Q: What does DFT (r2SCAN) give for Pd14AlSn (space group P4/mmm)?
A: The theoretical energy gap including spin-orbit interaction is 0.00 eV.

Task: estimate the DFT (r2SCAN) result for ScIrAl2 (space group Cmcm).
Answer: theoretical energy gap including spin-orbit interaction 0.00 eV

Q: What does DFT (r2SCAN) give for SrAgGaSn2 (space group I-4m2)?
A: The theoretical energy gap including spin-orbit interaction is 0.00 eV.

Task: estimate the DFT (r2SCAN) result for Ba2AuZn6Ga (space group C2/m).
Answer: theoretical energy gap including spin-orbit interaction 0.00 eV

Q: What does hybrid DFT (HSE06) give for BaBiAs (space group P21/m)?
A: The theoretical energy gap including spin-orbit interaction is 0.00 eV.

Q: What does hybrid DFT (HSE06) give for CaSb3 (space group P-1)?
A: The theoretical energy gap including spin-orbit interaction is 0.00 eV.

Task: estimate the r²SCAN+rVV10 result for RuICl2 (space group Cmcm).
Answer: theoretical energy gap including spin-orbit interaction 0.00 eV

Task: estimate the r²SCAN+rVV10 result for Ca3Bi2O (space group Cmcm).
Answer: theoretical energy gap including spin-orbit interaction 0.00 eV